Calculated properties

Compound	Space group	System	Method	Vacuum work function [eV]
TaIr2Cu intermetallic	I4/mmm, No. 139	(100) slab, 7.9 Å slab	mBEEF	4.86
Fe10Si (iron silicide)	-	(100)-oriented film, with a thickness of about 10 Å	BLYP	3.81